With r²SCAN, we obtain for Zr5TaN6 (C2/m, monoclinic) a free-carrier plasma energy without interband screening of 8.09 eV, a smallest principal Drude plasma energy ħω_p of 7.99 eV, an energy of the lowest-lying plasmon of 3.52 eV, a photon-energy span of the clear window above the plasmon of 0.00 eV, a Q_LSP (−ε′/ε″) at 633 nm of 7.7 and a percentage of solar radiation absorbed by an opaque slab of 10 %. With r²SCAN, we obtain for Sr2Pd6GeBi (C2/m, monoclinic) a free-carrier plasma energy without interband screening of 3.04 eV, a smallest principal Drude plasma energy ħω_p of 2.43 eV, an energy of the lowest-lying plasmon of 9.35 eV, a percentage of solar radiation absorbed by an opaque slab of 46 %, a luminous transmittance of a 10 nm thick film of 28 % and a hyperbolic window width of 0.00 eV.